DFT results

## KCuTe$_2$ [P2$_1$/c, monoclinic]
r2SCAN+rVV10 results
density ρ: 4.63 g/cc
formation energy with respect to competing phases: 76 meV per atom
E$_{coh}$ per atom: 3.02 eV/atom

## Mn$_4$Ta$_2$O$_9$ [P$\bar{3}$c1, trigonal]
r2SCAN+U, without spin-orbit coupling, over all directions results
CBM effective mass: 1.23 m₀

## Cu2CdGeTe3S [Cm]
the study of doping limits (r2SCAN+rVV10, against HSE06's band edges) results
n-type doping limit (E$_{CBM}$ − E$_F$): 0.32 eV
p-type Fermi-level pinning energy above the valence-band maximum: -0.14 eV

## Sc$_2$O$_2$Te [I4/mmm, tetragonal]
r2SCAN meta-GGA results
density ρ: 5.11 g/cc
formation energy with respect to competing phases: 47 meV per atom
E$_{coh}$ per atom: 6.21 eV/atom

## pyrite FeS2 [Pa-3], no spin
r2SCAN+rVV10 results
E$_f$: -0.56 eV/atom
expt.: FeS2 (Pa-3): formation enthalpy = -178.2 kJ/mol

## WNiP [P$\bar{6}$2m, hexagonal]
r2SCAN meta-GGA results
G: 93 GPa
modulus of elasticity: 250 GPa

## BiScO$_4$ [I4$_1$md, tetragonal]
HSE06 hybrid DFT results
calculated bandgap: 1.36 eV

## CaGd$_2$BeO$_5$ [Pna2$_1$, orthorhombic]
r2SCAN meta-GGA results
E$_f$: -3.44 eV/atom

## Ce$_2$MgNi$_2$ [P4/mbm, tetragonal]
r2SCAN+rVV10 results
calculated bandgap: 0.00 eV

## InSb3Te6 [R-3m], temperature: 300
a constant relaxation time in r2SCAN with spin-orbit coupling results
undoped Seebeck coefficient at room temperature: 39 μV/K

## Ni$_2$PtSi$_4$(510) [C2/m, monoclinic], no spin
r2SCAN meta-GGA results
surface energy γ: 1.65 J m⁻²

## Sr3B2S6 [C2/c]
r2SCAN meta-GGA results
hole polaron level above the VBM: 0.97 eV
hole self-trapping energy: 0.27 eV

## Cr3Si4 [I4/mmm], (110) surface, no spin
DFT (PBEsol) results
surface energy γ: 2.06 J m⁻²

## B20 RhGe [P213]
r2SCAN meta-GGA results
density ρ: 9.88 g/cc
formation energy with respect to competing phases: 66 meV per atom
E$_{coh}$ per atom: 5.15 eV/atom
total DOS at the Fermi energy: 0.15 per eV per atom
expt.: RhGe (orthorhombic, Pnma): density = 9.7 g/cm³

## ZnInAsTe [Pmm2, orthorhombic], V$_{Zn}^{×}$
r2SCAN+rVV10 results
change in net magnetic moment per vacancy: 0.00 Bohr magnetons

## ilmenite CdTiO$_3$(0001) [R$\bar{3}$, rhombohedral]
RPBE results
RPBE ΔE$_{ads}$(*H): 0.11 eV